First-principles data

1. Au4 Ti1 [I4/m], +1.5% axial strain along [100] at fixed cross-section: EAM (force field) (remark: without LO-TO splitting) ω_max(Γ) 182 1/cm
2. Ba1 In2 O4 [Fd-3m], at p = 4.5 GPa: DFT (r2SCAN) lowest zone-centre optic mode frequency (negative when imaginary) 95.62 1/cm, relative permittivity εr (electronic contribution, averaged over directions) 3.989, long-wavelength index of refraction (isotropic average) 1.997, optical birefringence (extraordinary minus ordinary) 0.000
3. CoIrGe2 [Pmn21], -1% uniaxial strain along [010]: PET-MAD-S 1.6 (machine-learned potential) lowest zone-centre optic mode frequency (negative when imaginary) 88.39 1/cm
4. Al7 P4 Sb3 [R3m]: DFT (r2SCAN) heat of formation -0.45 eV per atom
5. Ba9 Se2 Te1 [C2/m]: DFT-PBEsol crystal density 4.086 g/cm³, nearest-neighbor distance averaged over all atoms 3.554 Å, a-axis length 7.803 Å, length of lattice vector b 13.51 Å, lattice parameter c 12.01 Å, angle β between the conventional lattice vectors a and c 102.4 deg
6. Ge1 Hf1 O8 Ti2 [C2/m]: DFT-PBEsol heat of formation -2.89 eV per atom
7. Al2 La1 Lu1 O6 [P3m1]: mTASK harmonic mean of the directional hole effective masses 1.686 m_e
8. Al3 Ru2 [I4/mmm], -1% uniaxial strain parallel to [100]: r2SCAN-L density of states N(E) averaged over approximately EF ± 0.2 eV 0.271 states/eV per atom, strain energy 1.199 meV/atom, uniaxial stress (tension positive) -2.567 GPa
9. Al1 As1 B2 P2 [Imm2]: hybrid DFT (HSE06) longest P–X distance (X = first-shell neighbor) 2.038 Å
10. K3 Pb1 Se3 [C2/m]: WC electron effective mass 0.30 m_e
11. Pd [Fm-3m], +3.6% uniaxial strain along [110], other dimensions held: rSCAN computed bandgap energy 0.00 eV; vs expt.: unstrained Pd (Fm-3m): band gap = 0 eV (a metal, no gap)
12. La2AuCuGe2 [P3m1]: AM05 cell volume per atom 22.2 Å³ per atom
13. C4 Mo2 Nb1 Ta1 [Pmm2]: DFT-PBEsol bulk modulus B0 344 GPa
14. Nb1 Pt1 S2 Se2 [P-3m1]: optB88-vdW heat of formation -0.75 eV per atom
15. Al2 Mo1 Rh3 [P4/mmm]: hybrid DFT (HSE06) elastic stiffness constant C33 399.6 GPa, elastic stiffness constant C44 163.2 GPa, Hill-averaged Poisson ratio 0.254, polycrystalline longitudinal elastic wave velocity vl 6.848 km/s, polycrystalline transverse sound velocity 3.933 km/s, Debye characteristic temperature from elastic data 547.0 K
16. BaRh2Sn [R-3m], +0.75% uniaxial strain along [0001]: PET-OMAD-S (machine-learned potential) lowest zone-centre optic mode frequency (negative when imaginary) 63.08 1/cm
17. CuAl2-type Ta2Ni, (100)-plane biaxial strain: +1%: DFT-PBEsol lowest zone-centre optic mode frequency (negative when imaginary) 76.36 1/cm
18. Pb3CdSnS5 [R3m]: DFT-PBEsol cell volume per atom 24.0 Å³ per atom
19. Al1 Cu1 Pt2 [Pmmm]: GAM lowest zone-centre optic mode frequency (negative when imaginary) 97.18 1/cm
20. InAl3P3Sb [P3m1]: r2SCAN+rVV10 heat of formation -0.44 eV per atom
21. Mo3Ag [Pm-3n]: DFT (r2SCAN) bulk modulus B0 239 GPa
22. Ge1 Nb1 Ta1 [Fmmm]: r2SCAN+SOC density of states N(E) averaged over approximately EF ± 0.2 eV 0.563 states/eV per atom
23. Ga1 Pd1 Zr1 [P-6m2]: SG4 (remark: doubtful) density of states N(E) averaged over approximately EF ± 0.2 eV 0.588 states/eV per atom
24. LaSn2 [P-3m1], on the lattice of SrSn2: DFT (r2SCAN) in-plane ρλ product 12.21 10⁻¹⁶ Ω m², (ρλ)_c 12.50 10⁻¹⁶ Ω m²